Simulation summary

- PdAu2In (P4/mmm): HSE06 elastic constant C13 123.3 GPa, elastic constant C33 155.8 GPa, elastic constant C44 32.64 GPa, Poisson's ratio (Hill average) 0.414, longitudinal speed of sound in a polycrystal 3.419 km/s, transverse speed of sound in a polycrystal 1.313 km/s
- CaZn2O3 (P63mc): PBEsol elastic constant C13 87.99 GPa, elastic constant C33 164.3 GPa, elastic constant C44 12.42 GPa, Poisson's ratio (Hill average) 0.405, longitudinal speed of sound in a polycrystal 5.622 km/s, transverse speed of sound in a polycrystal 2.251 km/s
- RuAgZn2 (P4/mmm): PBEsol elastic constant C13 146.1 GPa, elastic constant C33 196.6 GPa, elastic constant C44 107.8 GPa, Drude plasma energy (mean over directions) 4.605 eV, Drude plasma energy (in the basal plane) 4.970 eV, Drude plasma energy (along c) 3.768 eV
- Lu2In2GaN5 (R-3m): PBEsol elastic constant C13 98.52 GPa, elastic constant C33 348.6 GPa, elastic constant C44 76.75 GPa, Poisson's ratio (Hill average) 0.309, longitudinal speed of sound in a polycrystal 5.490 km/s, transverse speed of sound in a polycrystal 2.885 km/s
- SrMgInZn (R3m): PBEsol elastic constant C13 23.39 GPa, elastic constant C33 43.05 GPa, elastic constant C44 21.16 GPa, Drude plasma energy (mean over directions) 4.248 eV, Drude plasma energy (in the basal plane) 4.580 eV, Drude plasma energy (along c) 3.491 eV
- RhNiHg2 (P4/mmm): PBEsol elastic constant C13 151.2 GPa, elastic constant C33 189.3 GPa, elastic constant C44 95.10 GPa, Poisson's ratio (Hill average) 0.359, longitudinal speed of sound in a polycrystal 3.943 km/s, transverse speed of sound in a polycrystal 1.847 km/s
- LuTe (P-6m2): PBEsol elastic constant C13 50.18 GPa, elastic constant C33 146.5 GPa, elastic constant C44 65.85 GPa, Poisson's ratio (Hill average) 0.244, longitudinal speed of sound in a polycrystal 3.671 km/s, transverse speed of sound in a polycrystal 2.135 km/s
- LiYSn2 (I4/mmm): PBEsol elastic constant C13 40.72 GPa, elastic constant C33 111.1 GPa, elastic constant C44 14.82 GPa, Drude plasma energy (mean over directions) 4.281 eV, Drude plasma energy (in the basal plane) 4.466 eV, Drude plasma energy (along c) 3.886 eV
- NiAuPb2 (P-3m1): HSE06 elastic constant C13 63.48 GPa, elastic constant C33 136.4 GPa, elastic constant C44 32.03 GPa, Poisson's ratio (Hill average) 0.348, longitudinal speed of sound in a polycrystal 2.922 km/s, transverse speed of sound in a polycrystal 1.411 km/s
- VWS3Se (P3m1): rVV10 elastic constant C13 12.15 GPa, elastic constant C33 55.47 GPa, elastic constant C44 10.82 GPa, largest spin moment on one atom 0.791 μB, Poisson's ratio (Hill average) 0.259
- Na2CuRhCl6 (R3): PBEsol elastic constant C13 11.96 GPa, elastic constant C33 13.80 GPa, elastic constant C44 5.76 GPa, Poisson's ratio (Hill average) 0.319, longitudinal speed of sound in a polycrystal 3.045 km/s, transverse speed of sound in a polycrystal 1.569 km/s
- LiTlTiF6 (P312): PBEsol elastic constant C13 19.06 GPa, elastic constant C33 40.54 GPa, elastic constant C44 12.14 GPa, Poisson's ratio (Hill average) 0.318, longitudinal speed of sound in a polycrystal 3.206 km/s, transverse speed of sound in a polycrystal 1.657 km/s